Computed values

crystal  symmetry  case  method  remark  result
YAlTeO6  P-31c  holes  r²SCAN + SOC  -  thermoelectric power at 600 K and a carrier density of 1e+18 cm⁻³ 854 μV/K; thermoelectric power at 600 K and a carrier density of 1e+19 cm⁻³ 655 μV/K; thermoelectric power at 600 K and a carrier density of 1e+20 cm⁻³ 457 μV/K; thermoelectric power at 600 K and a carrier density of 1e+21 cm⁻³ 262 μV/K
hexagonal Ni6P4Sc  P-6m2  -  r²SCAN  -  unscreened plasma frequency 3.3 eV; r.m.s. band velocity at the Fermi level 0.37 ×10⁶ m/s; spin-summed Fermi-level DOS 0.36 per eV per atom; electron–phonon mass-enhancement parameter λ 0.32; λtr 0.34; phonon energy ħω where cumulative λtr(ω) reaches λtr/2 19 meV
cubic AgCoCr4Se8  F-43m  -  r²SCAN  -  average vibrational frequency of the silver atoms 105 cm⁻¹; average vibrational frequency of the cobalt atoms 173 cm⁻¹; average vibrational frequency of the chromium atoms 211 cm⁻¹; average vibrational frequency of the selenium atoms 155 cm⁻¹
monoclinic CrPSSe3  C2/m  -  r²SCAN+rVV10  -  average on-site IFC (Cr) 178 N/m; average on-site IFC (P) 289 N/m; average on-site IFC (Se) 133 N/m; average on-site IFC (S) 160 N/m
cubic barium stannate  -  electrons in the conduction band  HSE06 + SOC  -  thermoelectric power at 600 K and a carrier density of 1e+18 cm⁻³ -380 μV/K; thermoelectric power at 600 K and a carrier density of 1e+19 cm⁻³ -192 μV/K; thermoelectric power at 600 K and a carrier density of 1e+20 cm⁻³ -60 μV/K
orthorhombic BiIn2IrO8  Cmmm  T = 300 K  r²SCAN  -  third-order force as a percentage of the second-order force for classical thermal displacements 14; four-phonon percentage of the total scattering rate of heat-carrying phonons 10; coherence contribution to lattice thermal conductivity in percent 2
orthorhombic palladium dioxide (PdO2)  Pnnm  -  r²SCAN + SOC  The undoped crystal's own electrons and holes change the coefficient by 10 μV/K or more up to 10²⁰ per cm³ at 600 K and up to 10²¹ at 900 K, and the second set's often at heavier doping and lower temperature too. Those values, of which some even have their sign reversed, hang on the gap, and on giving electrons and holes the same relaxation time. r2SCAN usually makes a gap too narrow. HSE06 gives these bands a gap of 1.41 eV  intrinsic S at T = 300 K (DOS scattering model) 368 μV/K; intrinsic S at T = 600 K (DOS scattering model) -46 μV/K; intrinsic S at T = 900 K (DOS scattering model) -153 μV/K
cubic cadmium selenide (CdSe)  Fm-3m  -  r²SCAN  has imaginary modes  most imaginary phonon frequency -48 cm⁻¹
monoclinic ordered HfSe1.5S1.5  Pm  -  r²SCAN+rVV10  -  theoretical minimum direct band gap with spin-orbit coupling 0.88 eV
orthorhombic scandium(III) selenide (Sc2Se3)  Immm  -  r²SCAN  without LO-TO splitting  highest phonon wavenumber at q = 0 (without LO–TO splitting) 279 cm⁻¹
Ruddlesden-Popper Ba2SnO4  I4/mmm  electrons  HSE06 + SOC  -  thermoelectric power at 900 K and a carrier density of 1e+18 cm⁻³ -514 μV/K; thermoelectric power at 900 K and a carrier density of 1e+19 cm⁻³ -318 μV/K; thermoelectric power at 900 K and a carrier density of 1e+20 cm⁻³ -141 μV/K
hexagonal ruthenium monoboride (RuB)  P-6m2  -  r²SCAN  -  rms atomic displacement of ruthenium per Cartesian direction at 0 K 0.028 Å; rms atomic displacement of boron per Cartesian direction at 0 K 0.056 Å
monoclinic rubidium hexatitanate (Rb2Ti6O13)  C2/m  -  r²SCAN  -  high-frequency dielectric constant ε∞ 4.82; ionic dielectric constant ε_ion 31.3; index of refraction 2.20; linear birefringence 0.224; reflectivity below the band gap 0.140; optical polarizability 36.5 Å³ per formula unit
rhombohedral Ba4IrO6  R-3c  -  r²SCAN and HSE06  -  high-frequency dielectric constant ε∞ 4.37; ionic dielectric constant ε_ion 14.0; index of refraction 2.09; linear birefringence 0.059; reflectivity below the band gap 0.125; optical polarizability 24.2 Å³ per formula unit
orthorhombic O4PdZn2  Imma  holes  HSE06 + SOC  -  thermoelectric power at 600 K and a carrier density of 1e+18 cm⁻³ 664 μV/K; thermoelectric power at 600 K and a carrier density of 1e+19 cm⁻³ 466 μV/K; thermoelectric power at 600 K and a carrier density of 1e+20 cm⁻³ 272 μV/K; thermoelectric power at 600 K and a carrier density of 1e+21 cm⁻³ 113 μV/K
tetragonal AgS2Y  P-421m  -  r²SCAN  -  highest polar longitudinal optical phonon frequency 328 cm⁻¹
orthorhombic F3GaH3N  Aem2  -  r²SCAN+rVV10  -  first-neighbor distance r(N–H) 1.02 Å; first-neighbor distance r(Ga–F) 1.84 Å
tetragonal CrO6PdSb  P42nm  -  r²SCAN+U  -  convex hull distance ΔE_hull 7 meV per atom; mass per unit volume 6.47 g/cm3; spin-orbit-corrected formation energy per atom -1.504 eV per atom
quartz-type gallium phosphate  -  -  r²SCAN  without LO-TO splitting  highest phonon wavenumber at q = 0 (without LO–TO splitting) 1188 cm⁻¹
orthorhombic GeLa3Pd3  Imm2  -  r²SCAN  -  ρ(300 K) 73.0 μΩ-cm
orthorhombic Ga3LaO7Sr  Cmm2  -  r²SCAN  -  Raman shift of the strongest line 526 cm⁻¹; percent of the area under the Raman spectrum due to the strongest band 21; Raman efficiency dS/dΩ of the most intense line 56 ×10⁻⁹ per cm per sr; Raman efficiency (total) 270 ×10⁻⁹ per cm per sr; mean ε∞ 3.42
L11 CuPt  -  -  r²SCAN  -  dω/dP of the highest-frequency phonon 3.0 cm-1/GPa; mode gamma of the highest-energy phonon 2.70; minimum mode Grüneisen parameter for frequencies at or above 50 cm-1 2.3; B 217 GPa
cubic ordered W0.5Mo0.5  Fd-3m  -  PBEsol + SOC  -  unscreened plasma frequency 7.1 eV; r.m.s. band velocity at the Fermi level 0.81 ×10⁶ m/s; ω_log 21 meV; coupling-weighted RMS phonon energy 23 meV; electron-phonon coupling constant λ times mean square phonon energy 170 meV²; phonon energy at which the cumulative electron-phonon coupling λ(ω) reaches half its total 21 meV
monoclinic platinum(IV) sulfate (Pt(SO4)2)  C2/m  -  r²SCAN+rVV10  -  first-neighbor distance r(S–O) 1.42 Å; first-neighbor distance r(Pt–O) 2.00 Å